Calculated properties

[PBEsol+D3(BJ)] monoclinic In4Ga4SSe7 [No. 6]: hole effective mass (harmonic mean over directions) = 0.139 m0
[PBE] monoclinic Mg2SnSiN4 [No. 5], under 4 GPa (remark: doubtful): hole effective mass (harmonic mean over directions) = 4.045 m0
[LDA] chalcopyrite CdSiAs2: hole effective mass (harmonic mean over directions) = 0.111 m0
[PBEsol] Si5GeN8 [Pm], -0.75% uniaxial strain along [100]: hole effective mass (harmonic mean over directions) = 1.064 m0, strain energy = 0.551 meV atom⁻¹, uniaxial normal stress (compression negative) = -2.064 GPa
[r²SCAN] rhombohedral KO3Cl [No. 160]: hole effective mass (harmonic mean over directions) = 3.648 m0
[LDA] hexagonal TiO2 [No. 181], under biaxial strain of -1% in the (0001) plane (remark: doubtful): hole effective mass (harmonic mean over directions) = 1.581 m0 [experiment: unstrained TiO2 (anatase, I41/amd): hole mass 0.8 m_e (298 K)]
[r²SCAN] tetragonal Y2Sc5GaN8 [No. 123]: hole effective mass (harmonic mean over directions) = 0.365 m0, VRH shear modulus G = 139.9 GPa, Hill Young's modulus EH = 339.4 GPa, second-order elastic constant C11 = 356.8 GPa, second-order elastic constant C12 = 98.31 GPa
[rSCAN] orthorhombic Ga3AlP4 [No. 38]: hole effective mass (harmonic mean over directions) = 0.254 m0
[rSCAN] WMoSe2Te2 [P-6m2], +1.5% biaxial strain in the (0001) plane, other dimensions held (remark: doubtful: the gap is so narrow that the bands may be inverted): hole effective mass (harmonic mean over directions) = 0.598 m0
[PBEsol] CaGa2Se4 [I-4] (remark: doubtful): hole effective mass (harmonic mean over directions) = 1.334 m0
[PBEsol] rhombohedral YOF, under biaxial strain of -1.2% in the (0001) plane: hole effective mass (harmonic mean over directions) = 2.828 m0, strain energy = 3.821 meV atom⁻¹, average of the two in-plane principal stresses (tension taken as positive) = -3.146 GPa
[PW91] TiWO5 [I4mm] (remark: doubtful): hole effective mass (harmonic mean over directions) = 1.447 m0
[PBE] Ga5P3As2 [R3m], -3% uniaxial strain along [1-100]: hole effective mass (harmonic mean over directions) = 0.152 m0, strain energy = 7.762 meV atom⁻¹, uniaxial normal stress (compression negative) = -3.671 GPa
[TPSS] tetragonal Sr2SnTiO6 [No. 123] (remark: doubtful): hole effective mass (harmonic mean over directions) = 1.102 m0
[AM05] cubic RbPbI3 [No. 221]: hole effective mass (harmonic mean over directions) = 0.133 m0
[rev-vdW-DF2] GeSb2Se4 [R3m] (remark: doubtful: the gap is so narrow that the bands may be inverted): hole effective mass (harmonic mean over directions) = 0.143 m0
[PBEsol] orthorhombic HfZrO3S [No. 25] (remark: doubtful): hole effective mass (harmonic mean over directions) = 1.151 m0
[PBE] monoclinic In7AlP6As2 [No. 6]: hole effective mass (harmonic mean over directions) = 0.082 m0
[PBEsol] Li4TaBiNb2O12 [R3], +3% uniaxial strain along [0001] (remark: doubtful): hole effective mass (harmonic mean over directions) = 1.982 m0
[MS2] tetragonal Ca2ZrTiO6 [No. 123] (remark: doubtful): hole effective mass (harmonic mean over directions) = 1.338 m0
[PBE] cubic KAg3Li4S4 [No. 215]: hole effective mass (harmonic mean over directions) = 0.500 m0
[LDA] tetragonal Cs3BrI2 [No. 123], under biaxial strain of +1.5% in the (001) plane: hole effective mass (harmonic mean over directions) = 1.084 m0, strain energy = 2.159 meV atom⁻¹, average of the two in-plane principal stresses (tension taken as positive) = 0.553 GPa
[r²SCAN] orthorhombic GeSiO4 [No. 20], constrained to the SnSiO4 lattice: hole effective mass (harmonic mean over directions) = 2.486 m0
[PBE] monoclinic SiGe [No. 12], under biaxial strain of +0.75% in the (100) plane: hole effective mass (harmonic mean over directions) = 0.123 m0, strain energy = 1.312 meV atom⁻¹, average of the two in-plane principal stresses (tension taken as positive) = 1.266 GPa